Simulation summary

Within HSE06 hybrid DFT, an oxygen-site vacancy in cubic perovskite SrSiO₃ (remark: further charges may be stable) is found to have a trap level Et − Ev (2+/+) of 3.37 eV, a trap depth Ec − Et (2+/+) of 1.34 eV, a trap level Et − Ev (+/0) of 3.50 eV and a trap depth Ec − Et (+/0) of 1.21 eV.
Within r2SCAN+U+rVV10, AgMoCl₄ in No. 15 is found to have a layer exfoliation energy of 12.1 meV/Å^2, an exfoliation energy per atom of 51 meV atom⁻¹, an exfoliation energy for a more favorable stacking order of 12.7 meV/Å^2 and a depth of the monolayer valence band maximum below the vacuum level of 6.81 eV.
Within r2SCAN meta-GGA, a CaLa₂Ag₃(100) slab in No. 123 (terminated by CaLa₂ over 3 Ag and, on the other side, terminated by 3 Ag over CaLa₂) is found to have a surface energy γ̄ (mean of top and bottom surfaces) of 0.95 J m-2 and a half the trace of the mean surface stress tensor (tensile positive) of 0.5 N/m.
a half-Heusler ZrPtSn(100) slab (terminated by a half-occupied layer of Pt over ZrSn) was studied in r2SCAN meta-GGA, where its half the trace of the surface stress tensor (tensile positive) equals 1.5 N/m.